Relaxed structures from a DFT study of these cases:
- a 2-atom Re cluster on a free monolayer of MoS2, with one top S in 16 missing
- a single Re adatom on a free monolayer of MoS2, with one top S in 16 missing
- a 3-atom Re cluster on a free monolayer of MoS2, with one top S in 16 missing
- a 4-atom Re cluster on a free monolayer of MoS2, with one top S in 16 missing
- a 5-atom Re cluster on a free monolayer of MoS2, with one top S in 16 missing
- a 6-atom Re cluster on a free monolayer of MoS2, with one top S in 16 missing

They can include metastable forms and reference structures, such as a clean host or a free molecule. Learned potentials proposed many of the starting structures, and made any amorphous part.

A slab (Mo16ReS31, net moment 3 μB), relaxed in r2SCAN+rVV10 with the first atom held:
48
Lattice="12.6927 0 0 -6.3464 10.9922 0 0 0 21.7" pbc="T T F"
S 1.587 0.916 2.052
S 6.342 9.129 2.022
S 4.758 0.886 2.105
S 7.927 0.886 2.105
S 11.097 0.917 2.052
S -0.005 3.645 2.09
S 3.173 3.631 2.101
S 6.342 3.631 2.105
S 9.511 3.631 2.102
S -1.581 6.375 2.091
S 1.571 6.375 2.09
S 4.731 6.361 2.051
S 7.954 6.361 2.052
S -3.148 9.118 2.053
S -0.004 9.135 2.102
S 3.139 9.118 2.052
Mo -0.004 1.8 3.626
Mo -3.179 7.298 3.626
Mo 3.17 7.298 3.625
Mo 6.342 7.294 3.564
Mo -4.762 10.047 3.565
Mo 4.753 10.047 3.565
Mo 3.163 1.797 3.651
Mo 6.342 1.801 3.663
Mo 9.521 1.797 3.652
Mo -1.592 4.549 3.651
Mo 1.583 4.549 3.651
Mo 4.756 4.556 3.651
Mo 7.927 4.556 3.652
Mo -0.005 7.299 3.651
Mo -1.598 10.043 3.652
Mo 1.589 10.043 3.652
S 1.544 0.832 5.179
S 11.142 0.83 5.18
S 4.748 0.881 5.211
S 7.937 0.881 5.212
S -0.004 3.624 5.197
S 3.169 3.633 5.208
S 6.342 3.642 5.211
S 9.515 3.633 5.209
S -1.599 6.386 5.198
S 1.591 6.386 5.197
S 4.782 6.44 5.179
S 7.9 6.442 5.181
S -3.244 9.123 5.181
S -0.004 9.13 5.209
S 3.236 9.122 5.18
Re 6.342 9.128 5.438

A slab (Mo16ReS31, net moment 3 μB), relaxed in PBEsol with the first atom held:
48
Lattice="12.6927 0 0 -6.3464 10.9922 0 0 0 21.7" pbc="T T F"
S 1.587 0.916 2.052
S 6.339 9.127 2.011
S 4.755 0.884 2.107
S 7.924 0.884 2.107
S 11.092 0.916 2.051
S -0.007 3.644 2.09
S 3.171 3.627 2.102
S 6.339 3.627 2.107
S 9.508 3.627 2.102
S -1.582 6.371 2.09
S 1.568 6.371 2.09
S 4.727 6.355 2.051
S 7.952 6.355 2.05
S -3.147 9.115 2.051
S -0.007 9.132 2.102
S 3.133 9.116 2.051
Mo -0.007 1.796 3.616
Mo 3.16 1.794 3.646
Mo 9.519 1.794 3.645
Mo -1.595 4.545 3.644
Mo 1.581 4.545 3.644
Mo 4.753 4.554 3.645
Mo 7.926 4.554 3.644
Mo -3.181 7.295 3.616
Mo -0.007 7.296 3.644
Mo 3.168 7.295 3.615
Mo 6.34 7.293 3.554
Mo -4.766 10.043 3.555
Mo -1.6 10.039 3.645
Mo 1.586 10.039 3.645
Mo 4.752 10.043 3.555
Mo 6.34 1.798 3.658
S 1.537 0.824 5.163
S 11.141 0.825 5.163
S 4.745 0.877 5.197
S 7.935 0.877 5.197
S -0.007 3.62 5.181
S 3.166 3.631 5.195
S 6.34 3.64 5.197
S 9.512 3.63 5.194
S -1.603 6.384 5.181
S 1.589 6.384 5.181
S 4.781 6.444 5.162
S 7.898 6.444 5.162
S -3.25 9.118 5.162
S -0.007 9.126 5.194
S 3.237 9.118 5.162
Re 6.339 9.125 5.396

A slab (Mo16ReS31, net moment 3 μB), relaxed in rev-vdW-DF2 with the first atom held:
48
Lattice="12.6927 0 0 -6.3464 10.9922 0 0 0 21.7" pbc="T T F"
S 1.587 0.916 2.052
S 6.341 9.133 2.014
S 4.757 0.889 2.102
S 7.926 0.889 2.101
S 11.096 0.918 2.051
S -0.005 3.648 2.087
S 3.172 3.634 2.097
S 6.342 3.634 2.101
S 9.511 3.634 2.097
S -1.58 6.378 2.087
S 1.571 6.378 2.087
S 4.731 6.365 2.052
S 7.952 6.365 2.051
S -3.149 9.122 2.052
S -0.005 9.137 2.097
S 3.14 9.122 2.051
Mo -0.004 1.803 3.634
Mo -3.179 7.301 3.634
Mo 3.169 7.301 3.634
Mo 6.342 7.303 3.579
Mo -4.767 10.046 3.58
Mo 4.757 10.047 3.579
Mo 3.163 1.8 3.66
Mo 6.341 1.804 3.671
Mo 9.519 1.801 3.659
Mo -1.593 4.551 3.659
Mo 1.583 4.551 3.659
Mo 4.756 4.558 3.66
Mo 7.927 4.558 3.659
Mo -0.005 7.302 3.66
Mo -1.597 10.046 3.66
Mo 1.587 10.046 3.659
S 1.543 0.836 5.201
S 11.139 0.837 5.2
S 4.747 0.884 5.231
S 7.935 0.884 5.231
S -0.005 3.627 5.217
S 3.168 3.636 5.229
S 6.341 3.645 5.231
S 9.515 3.636 5.229
S -1.599 6.389 5.217
S 1.59 6.389 5.217
S 4.78 6.444 5.201
S 7.903 6.444 5.2
S -3.241 9.124 5.201
S -0.005 9.133 5.229
S 3.232 9.125 5.2
Re 6.341 9.132 5.443

A slab (Mo16Re2S31, net moment 2 μB), relaxed in r2SCAN+rVV10 with the first atom held:
49
Lattice="12.6927 0 0 -6.3464 10.9922 0 0 0 21.7" pbc="T T F"
S 1.587 0.916 2.052
S 4.741 6.395 2.009
S 7.931 6.397 2.01
S 6.341 9.158 1.993
S 4.752 0.917 2.075
S 7.925 0.916 2.078
S 11.089 0.905 2.06
S -0.011 3.664 2.074
S 3.17 3.664 2.056
S 6.335 3.662 2.066
S 9.504 3.661 2.059
S -1.596 6.42 2.058
S 1.573 6.421 2.059
S -3.21 9.189 2.05
S -0.008 9.174 2.079
S 3.193 9.189 2.054
Mo 6.328 7.332 3.51
Mo -0.007 1.819 3.604
Mo 6.337 1.837 3.627
Mo 9.508 1.848 3.626
Mo 3.167 1.852 3.623
Mo -1.618 4.579 3.617
Mo 1.599 4.578 3.615
Mo 4.751 4.593 3.614
Mo 7.919 4.591 3.611
Mo -3.209 7.337 3.589
Mo -0.011 7.332 3.622
Mo 3.188 7.337 3.59
Mo -4.856 10.086 3.57
Mo -1.613 10.083 3.626
Mo 1.596 10.083 3.629
Mo 4.844 10.063 3.579
S 4.794 6.482 5.139
S 7.874 6.479 5.132
S -3.28 9.158 5.139
S 3.258 9.152 5.147
S 1.586 0.872 5.199
S 4.751 0.92 5.181
S 7.921 0.921 5.183
S 11.09 0.863 5.198
S -0.01 3.677 5.202
S 3.171 3.679 5.184
S 6.336 3.683 5.174
S 9.501 3.681 5.184
S -1.624 6.43 5.159
S 1.599 6.428 5.157
S -0.012 9.161 5.181
Re -0.008 1.844 6.68
Re -0.004 2.134 8.811

A slab (Mo16Re2S31, net moment 2 μB), relaxed in r2SCAN+rVV10 with the first atom held:
49
Lattice="12.6927 0 0 -6.3464 10.9922 0 0 0 21.7" pbc="T T F"
S 1.587 0.916 2.052
S 6.337 9.125 2.023
S 4.755 0.898 2.132
S 7.924 0.892 2.144
S 11.075 0.858 2.087
S -0.023 3.645 2.129
S 3.16 3.644 2.123
S 6.336 3.636 2.14
S -1.61 6.392 2.133
S 1.56 6.387 2.115
S 4.733 6.366 2.07
S 7.899 6.375 2.08
S -3.178 9.139 2.066
S -0.005 9.14 2.127
S 3.168 9.148 2.093
S 9.505 3.634 2.152
Mo -0.029 1.762 3.635
Mo -3.242 7.321 3.644
Mo 3.172 7.308 3.649
Mo 6.279 7.33 3.579
Mo 4.81 9.998 3.614
Mo -4.807 10.079 3.553
Mo 3.147 1.807 3.669
Mo 6.338 1.809 3.695
Mo 9.534 1.777 3.688
Mo -1.602 4.561 3.678
Mo 1.578 4.565 3.681
Mo 4.744 4.567 3.677
Mo 7.909 4.584 3.684
Mo -0.005 7.309 3.683
Mo -1.611 10.049 3.666
Mo 1.592 10.049 3.683
S 1.525 0.821 5.189
S 11.15 0.794 5.212
S 4.729 0.883 5.231
S 7.933 0.878 5.246
S 0.01 3.578 5.241
S 3.164 3.639 5.233
S 6.325 3.657 5.242
S 1.589 6.4 5.226
S -1.647 6.46 5.24
S 4.763 6.455 5.209
S 7.84 6.476 5.195
S -0.014 9.145 5.233
S 3.248 9.119 5.208
S -3.295 9.162 5.172
S 9.501 3.632 5.28
Re -1.571 4.574 6.737
Re -1.712 4.427 8.874

A slab (Mo16Re2S31, net moment 2 μB), relaxed in r2SCAN+rVV10 with the first atom held:
49
Lattice="12.6927 0 0 -6.3464 10.9922 0 0 0 21.7" pbc="T T F"
S 1.587 0.916 2.052
S -3.126 9.024 1.991
S 3.075 9.024 1.99
S -0.025 9.069 2.038
S 4.737 0.893 2.075
S 7.904 0.893 2.075
S 11.054 0.917 2.051
S -0.025 3.591 2.124
S 3.182 3.622 2.125
S 6.321 3.637 2.115
S 9.46 3.622 2.125
S -1.618 6.311 2.097
S 1.567 6.311 2.097
S 6.321 9.141 2.06
S 4.789 6.397 2.17
S 7.853 6.397 2.171
Mo -4.653 10.042 3.517
Mo 4.602 10.043 3.516
Mo 6.321 1.789 3.648
Mo -0.026 7.252 3.631
Mo -1.587 10.011 3.587
Mo 1.536 10.011 3.587
Mo -0.026 1.739 3.654
Mo 3.157 1.772 3.658
Mo 9.484 1.772 3.658
Mo -1.619 4.504 3.674
Mo 1.568 4.504 3.674
Mo 4.769 4.533 3.68
Mo 7.873 4.533 3.68
Mo -3.175 7.275 3.662
Mo 3.125 7.275 3.662
Mo 6.321 7.43 3.719
S -3.155 9.121 5.145
S 3.105 9.121 5.144
S 1.526 0.774 5.246
S 4.75 0.836 5.18
S 7.892 0.836 5.18
S 11.115 0.774 5.245
S -0.025 3.573 5.215
S 3.164 3.6 5.227
S 9.478 3.601 5.227
S -1.591 6.348 5.209
S 1.54 6.348 5.209
S -0.026 9.103 5.162
S 6.321 3.604 5.25
S 4.682 6.433 5.342
S 7.961 6.433 5.344
Re 6.321 9.746 5.355
Re 6.321 7.734 6.378

A slab (Mo16Re2S31, net moment 2 μB), relaxed in r2SCAN+rVV10 with the first atom held:
49
Lattice="12.6927 0 0 -6.3464 10.9922 0 0 0 21.7" pbc="T T F"
S 1.587 0.916 2.052
S 6.355 9.124 2.025
S 4.76 0.876 2.145
S 7.938 0.888 2.126
S 11.094 0.867 2.09
S -0.016 3.648 2.104
S 3.169 3.635 2.112
S 6.342 3.62 2.126
S 9.514 3.622 2.122
S -1.604 6.391 2.121
S 1.569 6.388 2.11
S 4.748 6.361 2.063
S 7.931 6.365 2.078
S -3.176 9.138 2.098
S 0 9.139 2.143
S 3.188 9.15 2.089
Mo -0.007 1.796 3.639
Mo 3.183 7.306 3.64
Mo 6.309 7.314 3.566
Mo 4.829 10.008 3.609
Mo -4.817 10.101 3.57
Mo 3.144 1.797 3.664
Mo 6.363 1.787 3.689
Mo 9.527 1.788 3.681
Mo 7.924 4.549 3.666
Mo -1.598 4.553 3.672
Mo 1.578 4.551 3.662
Mo 4.752 4.554 3.664
Mo -3.212 7.301 3.657
Mo -0.015 7.292 3.682
Mo -1.608 10.035 3.673
Mo 1.611 10.068 3.676
S 11.162 0.815 5.198
S 1.531 0.854 5.199
S 7.951 0.883 5.25
S -0.009 3.624 5.21
S 3.159 3.639 5.219
S 6.342 3.645 5.226
S 9.517 3.634 5.23
S -1.622 6.39 5.221
S 1.6 6.382 5.21
S 4.782 6.445 5.192
S 7.856 6.431 5.186
S -3.365 9.146 5.227
S 3.275 9.122 5.194
S 4.737 0.892 5.268
S 0.04 9.125 5.263
Re -1.663 9.992 6.695
Re -1.669 10.212 8.837

A slab (Mo16Re2S31, net moment 2 μB), relaxed in r2SCAN+rVV10 with the first atom held:
49
Lattice="12.6927 0 0 -6.3464 10.9922 0 0 0 21.7" pbc="T T F"
S 1.587 0.916 2.052
S 6.343 9.144 2.036
S 4.752 0.901 2.109
S 7.924 0.9 2.121
S 11.088 0.859 2.098
S -0.018 3.646 2.101
S 3.168 3.642 2.099
S 6.337 3.647 2.12
S 9.499 3.64 2.121
S -1.603 6.391 2.103
S 1.577 6.396 2.116
S 4.758 6.39 2.099
S 7.886 6.406 2.097
S -3.164 9.145 2.054
S -0.01 9.151 2.101
S 3.169 9.156 2.103
Mo -0.004 1.79 3.633
Mo -3.205 7.33 3.634
Mo 3.174 7.318 3.648
Mo 6.291 7.389 3.615
Mo 4.805 9.984 3.62
Mo -4.774 10.064 3.552
Mo 3.155 1.808 3.655
Mo 6.332 1.814 3.671
Mo 9.515 1.798 3.672
Mo 1.59 4.546 3.657
Mo -1.601 4.562 3.664
Mo 4.734 4.551 3.666
Mo 7.91 4.575 3.671
Mo -0.018 7.333 3.658
Mo -1.607 10.057 3.655
Mo 1.561 10.053 3.667
S 1.541 0.829 5.179
S 11.152 0.821 5.187
S 4.734 0.891 5.216
S 7.921 0.899 5.224
S -0.011 3.619 5.199
S 3.153 3.634 5.226
S 6.334 3.646 5.224
S 9.511 3.648 5.224
S -1.623 6.41 5.199
S 1.566 6.389 5.245
S 4.793 6.412 5.24
S 7.878 6.481 5.184
S -0.026 9.143 5.227
S -3.265 9.153 5.177
S 3.204 9.176 5.24
Re 3.152 7.303 6.718
Re 2.887 7.141 8.847

A slab (Mo16Re2S31), relaxed in r2SCAN+rVV10 with the first atom held:
49
Lattice="12.6927 0 0 -6.3464 10.9922 0 0 0 21.7" pbc="T T F"
S 1.587 0.916 2.052
S 11.059 1.056 1.937
S -0.071 3.838 2.014
S 3.018 9.186 1.991
S 6.294 9.169 1.963
S 3.131 3.7 2.141
S 9.456 3.712 2.128
S 4.683 6.402 2.068
S 7.912 6.431 2.093
S -1.655 6.518 2.123
S 1.504 6.479 2.103
S 4.699 0.984 2.19
S 7.891 0.99 2.154
S 6.289 3.693 2.172
S -3.264 9.227 2.16
S -0.09 9.268 2.164
Mo 4.694 10.148 3.39
Mo -0.024 1.931 3.452
Mo 1.524 4.643 3.65
Mo -1.658 4.662 3.647
Mo 3.13 7.375 3.611
Mo 6.258 7.37 3.559
Mo -4.958 10.077 3.646
Mo 3.073 1.889 3.699
Mo 6.306 1.882 3.741
Mo 9.561 1.863 3.665
Mo 4.705 4.634 3.708
Mo 7.88 4.622 3.696
Mo -3.251 7.394 3.686
Mo -0.061 7.408 3.685
Mo -1.691 10.148 3.736
Mo 1.561 10.152 3.676
S -0.106 3.658 5.141
S 1.318 0.909 5.221
S 3.084 3.733 5.243
S 9.52 3.683 5.233
S -1.651 6.479 5.227
S 1.547 6.475 5.202
S 7.823 6.514 5.203
S 4.743 6.584 5.224
S -3.363 9.212 5.245
S -0.044 9.236 5.248
S 3.255 9.196 5.189
S 4.664 0.984 5.282
S 7.993 0.962 5.251
S 6.3 3.726 5.274
Re 11.63 0.759 5.468
Re 5.643 9.303 5.529
S 5.744 10.529 7.442

A slab (Mo16Re2S31, net moment 2 μB), relaxed in PBEsol with the first atom held:
49
Lattice="12.6927 0 0 -6.3464 10.9922 0 0 0 21.7" pbc="T T F"
S 1.587 0.916 2.052
S 11.04 0.914 2.048
S -3.122 9.009 1.985
S 3.053 9.008 1.984
S -0.034 9.057 2.039
S 4.729 0.89 2.08
S 7.895 0.889 2.079
S -0.034 3.579 2.128
S 3.176 3.615 2.13
S 6.312 3.633 2.118
S 9.449 3.615 2.128
S -1.625 6.301 2.099
S 1.557 6.3 2.099
S 6.313 9.14 2.058
S 4.78 6.394 2.167
S 7.845 6.394 2.167
Mo -4.644 10.036 3.5
Mo 4.574 10.036 3.497
Mo -0.034 1.72 3.647
Mo 6.312 1.784 3.644
Mo -0.034 7.242 3.626
Mo -1.593 10.002 3.58
Mo 1.525 10.002 3.579
Mo 3.148 1.768 3.656
Mo 9.478 1.768 3.653
Mo -1.629 4.494 3.669
Mo 1.561 4.493 3.669
Mo 4.759 4.53 3.675
Mo 7.867 4.53 3.675
Mo -3.183 7.271 3.654
Mo 3.115 7.271 3.654
Mo 6.312 7.424 3.705
S -3.161 9.113 5.131
S -0.034 9.095 5.148
S 3.093 9.114 5.13
S 1.514 0.756 5.228
S 4.743 0.826 5.167
S 7.883 0.827 5.165
S 11.109 0.756 5.226
S -0.034 3.559 5.199
S 3.158 3.597 5.217
S 6.313 3.6 5.236
S 9.467 3.596 5.215
S -1.601 6.339 5.195
S 1.533 6.34 5.195
S 4.679 6.437 5.323
S 7.946 6.436 5.322
Re 6.311 9.751 5.311
Re 6.313 7.729 6.341

A slab (Mo16Re2S31, net moment 2 μB), relaxed in rev-vdW-DF2 with the first atom held:
49
Lattice="12.6927 0 0 -6.3464 10.9922 0 0 0 21.7" pbc="T T F"
S 1.587 0.916 2.052
S 11.053 0.917 2.05
S -3.126 9.024 1.991
S 3.072 9.024 1.99
S -0.027 9.069 2.041
S 4.736 0.892 2.076
S 7.903 0.893 2.075
S -0.027 3.592 2.126
S 3.181 3.624 2.124
S 6.32 3.638 2.112
S 9.459 3.625 2.124
S -1.62 6.313 2.098
S 1.567 6.313 2.098
S 6.32 9.145 2.069
S 4.788 6.402 2.172
S 7.851 6.402 2.172
Mo -4.646 10.045 3.531
Mo 4.592 10.045 3.529
Mo -0.027 7.253 3.644
Mo -1.588 10.012 3.602
Mo 1.535 10.012 3.601
Mo -0.027 1.736 3.666
Mo 3.155 1.774 3.669
Mo 6.32 1.79 3.659
Mo 9.484 1.775 3.668
Mo -1.622 4.505 3.686
Mo 1.568 4.505 3.686
Mo 4.767 4.534 3.69
Mo 7.873 4.534 3.69
Mo -3.178 7.278 3.677
Mo 3.125 7.278 3.676
Mo 6.319 7.429 3.735
S 4.749 0.838 5.203
S 7.89 0.838 5.203
S -0.027 3.574 5.236
S -1.592 6.348 5.235
S 1.539 6.349 5.234
S -3.155 9.121 5.176
S -0.027 9.104 5.188
S 3.102 9.121 5.176
S 1.526 0.78 5.271
S 11.113 0.78 5.27
S 3.164 3.602 5.251
S 6.32 3.605 5.271
S 9.475 3.602 5.25
S 4.677 6.428 5.37
S 7.963 6.428 5.371
Re 6.319 9.748 5.369
Re 6.32 7.726 6.408

A slab (Mo16Re2S31, net moment 2 μB), relaxed in PBEsol with the first atom held:
49
Lattice="12.6927 0 0 -6.3464 10.9922 0 0 0 21.7" pbc="T T F"
S 1.587 0.916 2.052
S 6.357 9.165 2.027
S 4.756 0.913 2.131
S 7.933 0.922 2.105
S 11.089 0.905 2.066
S -0.013 3.67 2.079
S 3.177 3.666 2.087
S 6.341 3.662 2.101
S 9.511 3.656 2.095
S -1.602 6.417 2.08
S 1.58 6.424 2.079
S 4.774 6.41 2.054
S 7.91 6.403 2.051
S -3.179 9.194 2.084
S -0.009 9.18 2.122
S 3.18 9.192 2.062
Mo -0.007 1.818 3.613
Mo 3.141 1.83 3.639
Mo -1.598 4.585 3.635
Mo 1.582 4.585 3.621
Mo 4.758 4.592 3.635
Mo 7.926 4.59 3.635
Mo -3.209 7.339 3.599
Mo -0.022 7.324 3.631
Mo 3.192 7.351 3.604
Mo 6.351 7.364 3.56
Mo -4.8 10.096 3.579
Mo 1.603 10.098 3.648
Mo 4.804 10.058 3.575
Mo 6.361 1.831 3.656
Mo 9.524 1.826 3.65
Mo -1.602 10.075 3.659
S 4.793 6.485 5.144
S 1.541 0.879 5.167
S 7.941 0.918 5.21
S 11.149 0.856 5.159
S -0.005 3.658 5.164
S 3.156 3.681 5.178
S 6.347 3.685 5.19
S 9.518 3.673 5.188
S -1.627 6.435 5.168
S 1.599 6.42 5.154
S 7.891 6.469 5.154
S 0.031 9.138 5.247
S -3.332 9.166 5.246
S 3.261 9.162 5.154
S 4.739 0.957 5.252
Re -1.669 10.044 6.589
Re -1.867 10.042 8.728

A slab (Mo16Re2S31, net moment 2 μB), relaxed in rev-vdW-DF2 with the first atom held:
49
Lattice="12.6927 0 0 -6.3464 10.9922 0 0 0 21.7" pbc="T T F"
S 1.587 0.916 2.052
S 6.357 9.159 2.011
S 4.757 0.907 2.137
S 7.933 0.917 2.109
S 11.09 0.9 2.069
S -0.012 3.669 2.084
S 3.175 3.662 2.093
S 6.341 3.655 2.107
S 9.511 3.652 2.101
S -1.601 6.413 2.086
S 1.577 6.419 2.085
S 4.769 6.403 2.055
S 7.915 6.395 2.053
S -3.18 9.186 2.088
S -0.009 9.174 2.128
S 3.181 9.185 2.066
Mo -0.007 1.816 3.634
Mo 1.582 4.58 3.648
Mo -3.211 7.333 3.623
Mo 3.189 7.346 3.627
Mo 6.35 7.363 3.572
Mo 4.816 10.049 3.594
Mo -4.812 10.094 3.594
Mo 3.14 1.825 3.663
Mo 6.363 1.825 3.682
Mo 9.524 1.82 3.673
Mo -1.598 4.581 3.659
Mo 4.758 4.587 3.659
Mo 7.925 4.584 3.659
Mo -0.023 7.32 3.659
Mo -1.605 10.069 3.684
Mo 1.604 10.095 3.671
S 11.155 0.847 5.2
S 1.535 0.873 5.209
S -0.006 3.653 5.209
S 3.157 3.675 5.223
S 6.345 3.68 5.234
S 9.518 3.667 5.232
S -1.629 6.429 5.213
S 1.599 6.416 5.201
S 4.797 6.485 5.184
S 7.884 6.469 5.195
S 3.269 9.158 5.195
S 4.737 0.95 5.293
S 7.945 0.913 5.255
S 0.034 9.136 5.289
S -3.349 9.163 5.284
Re -1.679 10.034 6.669
Re -1.888 10.053 8.81

A slab (Mo16Re3S31, net moment 1 μB), relaxed in r2SCAN+rVV10 with the first atom held:
50
Lattice="12.6927 0 0 -6.3464 10.9922 0 0 0 21.7" pbc="T T F"
S 1.587 0.916 2.052
S 4.665 6.383 1.854
S 8.057 6.429 1.898
S 6.371 9.212 1.93
S 4.79 0.963 1.989
S 7.967 0.963 2.002
S 11.143 0.965 2.009
S 0.013 3.68 2.016
S 3.177 3.668 1.991
S 6.375 3.699 1.979
S 9.545 3.693 2.009
S -1.555 6.442 1.998
S 1.567 6.428 1.981
S -3.146 9.214 2.014
S 0.021 9.203 1.995
S 3.185 9.21 1.959
Mo 6.324 7.28 3.281
Mo 4.777 4.617 3.513
Mo 7.948 4.643 3.531
Mo 3.173 7.371 3.488
Mo -1.552 10.146 3.546
Mo 1.616 10.113 3.541
Mo 4.787 10.071 3.529
Mo 3.216 1.846 3.55
Mo 0.003 1.859 3.597
Mo 6.375 1.877 3.553
Mo 9.545 1.865 3.568
Mo -1.569 4.617 3.567
Mo 1.603 4.604 3.553
Mo -3.13 7.384 3.553
Mo 0.016 7.365 3.552
Mo -4.76 10.035 3.573
S 4.793 6.534 5.027
S 7.859 6.599 5.044
S 7.957 0.948 5.11
S 11.131 0.892 5.115
S 4.797 0.964 5.123
S 0.015 3.71 5.128
S 3.209 3.701 5.092
S 6.367 3.729 5.085
S 9.516 3.722 5.112
S -1.563 6.449 5.112
S 1.618 6.455 5.085
S 0.036 9.205 5.103
S 3.235 9.177 5.095
S 1.587 0.931 5.162
S -3.124 9.188 5.157
Re 6.202 8.659 5.436
Re -4.991 10.021 6.542
Re 6.137 9.274 7.913

A slab (Mo16Re3S31, net moment 1 μB), relaxed in r2SCAN+rVV10 with the first atom held:
50
Lattice="12.6927 0 0 -6.3464 10.9922 0 0 0 21.7" pbc="T T F"
S 1.587 0.916 2.052
S 11.152 1.04 1.916
S 8.029 6.423 1.939
S 3.1 9.162 1.933
S 4.747 0.935 2.022
S 7.922 0.939 1.987
S 0.034 3.714 2.011
S 3.17 3.663 2.026
S 6.339 3.683 1.991
S 9.548 3.711 1.97
S 1.605 6.445 2.037
S 4.741 6.401 1.96
S -1.548 6.461 2.018
S -0.019 9.204 2.035
S 6.339 9.174 1.965
S -3.202 9.199 2.06
Mo 4.673 10.154 3.39
Mo 9.529 1.876 3.51
Mo 7.955 4.603 3.522
Mo 6.377 7.274 3.456
Mo 3.188 1.833 3.588
Mo 0.009 1.882 3.574
Mo 6.348 1.857 3.558
Mo -1.567 4.616 3.556
Mo 1.608 4.61 3.585
Mo 4.756 4.601 3.551
Mo -3.157 7.341 3.578
Mo 0.022 7.369 3.59
Mo 3.217 7.373 3.556
Mo -4.846 10.067 3.588
Mo -1.599 10.128 3.588
Mo 1.596 10.11 3.559
S 11.106 0.927 5.043
S 7.955 0.963 5.093
S 0.003 3.71 5.127
S 3.191 3.691 5.137
S 6.362 3.7 5.094
S 9.526 3.686 5.089
S -1.565 6.431 5.129
S 7.932 6.427 5.073
S 1.633 6.459 5.13
S 4.852 6.517 5.138
S 0.014 9.207 5.135
S 3.273 9.191 5.141
S 1.533 0.919 5.189
S 4.775 0.953 5.153
S -3.226 9.155 5.183
Re 5.785 8.97 5.37
Re -5.098 9.866 6.51
Re 6.197 8.926 7.938

A slab (Mo16Re3S31, net moment 3 μB), relaxed in r2SCAN+rVV10 with the first atom held:
50
Lattice="12.6927 0 0 -6.3464 10.9922 0 0 0 21.7" pbc="T T F"
S 1.587 0.916 2.052
S 8.085 6.41 1.848
S 6.361 3.686 1.948
S 4.639 6.41 1.85
S 6.362 9.221 1.95
S 4.777 0.948 1.994
S 7.944 0.948 1.992
S 11.138 0.919 2.05
S 0.016 3.663 2.011
S 3.168 3.674 1.976
S 9.556 3.676 1.974
S -1.538 6.444 1.99
S 1.571 6.444 1.992
S -3.159 9.229 2.023
S 0.016 9.21 2.019
S 3.191 9.229 2.023
Mo 6.363 7.242 3.227
Mo 3.217 1.862 3.55
Mo 6.362 1.878 3.546
Mo 9.505 1.862 3.546
Mo -1.572 4.611 3.547
Mo 1.604 4.61 3.549
Mo 4.774 4.623 3.488
Mo 7.949 4.625 3.486
Mo -3.129 7.382 3.524
Mo 3.161 7.382 3.525
Mo 0.015 1.837 3.589
Mo 0.016 7.367 3.562
Mo -4.771 10.057 3.588
Mo -1.567 10.139 3.571
Mo 1.599 10.141 3.571
Mo 4.803 10.061 3.586
S 4.819 6.537 5.007
S 7.906 6.537 5.007
S 4.791 0.972 5.125
S 7.935 0.973 5.125
S 0.016 3.705 5.112
S 3.223 3.722 5.083
S 6.363 3.738 5.058
S 9.501 3.721 5.08
S -1.574 6.444 5.099
S 1.605 6.444 5.099
S 0.017 9.205 5.125
S 1.632 0.983 5.204
S 11.089 0.989 5.203
S -3.172 9.199 5.171
S 3.206 9.202 5.172
Re 6.363 8.473 5.432
Re -5.17 10.23 6.563
Re 5.183 10.233 6.555

A slab (Mo16Re3S31, net moment 1 μB), relaxed in r2SCAN+rVV10 with the first atom held:
50
Lattice="12.6927 0 0 -6.3464 10.9922 0 0 0 21.7" pbc="T T F"
S 1.587 0.916 2.052
S 4.642 6.4 1.844
S 6.366 3.678 1.949
S 8.081 6.402 1.856
S 6.362 9.211 1.949
S 4.786 0.941 1.987
S 7.953 0.941 1.997
S 0.013 3.653 2.018
S 3.17 3.675 1.971
S 9.557 3.665 1.984
S -1.547 6.436 1.998
S 1.565 6.434 1.988
S -3.166 9.219 2.025
S 0.012 9.201 2.017
S 3.188 9.22 2.016
S 11.142 0.909 2.063
Mo 6.355 7.236 3.233
Mo 3.226 1.862 3.536
Mo 6.365 1.869 3.545
Mo 1.603 4.603 3.548
Mo 4.777 4.618 3.486
Mo 7.948 4.616 3.493
Mo -3.139 7.375 3.531
Mo 3.16 7.372 3.516
Mo 0.02 1.83 3.601
Mo 9.512 1.854 3.559
Mo -1.573 4.602 3.555
Mo 0.012 7.36 3.561
Mo 4.798 10.035 3.59
Mo -4.776 10.055 3.585
Mo -1.571 10.135 3.568
Mo 1.597 10.127 3.569
S 4.815 6.529 5.011
S 7.896 6.53 5.017
S 4.79 0.968 5.121
S 7.934 0.96 5.125
S 0.018 3.698 5.119
S 3.225 3.715 5.077
S 6.361 3.728 5.059
S 9.501 3.714 5.09
S -1.577 6.439 5.103
S 1.605 6.438 5.095
S 0.011 9.198 5.122
S 1.652 0.99 5.203
S 11.093 0.958 5.209
S -3.177 9.197 5.177
S 3.194 9.182 5.156
Re 6.347 8.482 5.437
Re 5.287 10.239 6.627
Re -5.117 10.25 6.581
